First-principles data

We ran r2SCAN on C on N's site next to a vacancy of N in β-Si3N4 [P63/m] (on the N site with 3 Si neighbours at a mean 1.73 Å and the N site with 3 Si neighbours at a mean 1.74 Å, net spin 1 μB at charge +1 and 0 μB at charge 0, in a metastable form at charge +1) (remark: one charge is never the lowest (negative U); such values missed their lab check) and found that its accepting-mode phonon energy ħΩ for charge state +1, along the +1/0 configuration coordinate is 27 meV, its lattice relaxation energy in charge state 0, starting from the relaxed structure of charge state +1 is 0.90 eV, its mean number of phonons emitted (Huang–Rhys factor) on relaxing in charge state 0 from the charge +1 geometry is 30, its accepting-mode phonon energy ħΩ for charge state 0, along the +1/0 configuration coordinate is 24 meV and its photoluminescence linewidth at 0 K for recombination of a conduction-band electron with the defect in charge state +1 is 0.46 eV.
When interstitial O in hexagonal La2O3 [P-3m1] (net spin 1 μB at charge +1 and 0 μB at charge 0) is calculated with r2SCAN (remark: one charge is never the lowest (negative U); one charge would lose its carrier to a band; such values missed their lab check), the accepting-mode phonon energy ħΩ for charge state +1, along the +1/0 configuration coordinate is 13 meV, the lattice relaxation energy in charge state 0, starting from the relaxed structure of charge state +1 is 0.77 eV, the mean number of phonons emitted (Huang–Rhys factor) on relaxing in charge state 0 from the charge +1 geometry is 24, the accepting-mode phonon energy ħΩ for charge state 0, along the +1/0 configuration coordinate is 24 meV and the photoluminescence linewidth at 0 K for recombination of a conduction-band electron with the defect in charge state +1 is 0.43 eV.
We ran HISS on a pair made of Zr substituting for Si and Zr substituting for Si in alpha-quartz SiO<sub>2</sub> [#154] (net magnetization 1 μB (q = +1), 0 μB (q = 0)) (remark: it has rearranged away from the named sites; the pair isn't bound at some charges; one vibration describes it poorly; such values missed their lab check) and found that its accepting-mode phonon energy ħΩ for charge state +1, along the +1/0 configuration coordinate is 21 meV, its mean number of phonons emitted (Huang–Rhys factor) on relaxing in charge state 0 from the charge +1 geometry is 98, its accepting-mode phonon energy ħΩ for charge state 0, along the +1/0 configuration coordinate is 21 meV and its photoluminescence linewidth at 0 K for recombination of a conduction-band electron with the defect in charge state +1 is 0.58 eV.
We ran DD-r²SCAN on Sr on La's site in rhombohedral LaAlO3 [R-3c] (net spin 2 μB at charge +1 and 1 μB at charge 0) (remark: such values missed their lab check) and found that its accepting-mode phonon energy ħΩ for charge state +1, along the +1/0 configuration coordinate is 27 meV, its lattice relaxation energy in charge state 0, starting from the relaxed structure of charge state +1 is 1.14 eV, its mean number of phonons emitted (Huang–Rhys factor) on relaxing in charge state 0 from the charge +1 geometry is 30, its accepting-mode phonon energy ħΩ for charge state 0, along the +1/0 configuration coordinate is 32 meV and its photoluminescence linewidth at 0 K for recombination of a conduction-band electron with the defect in charge state +1 is 0.55 eV.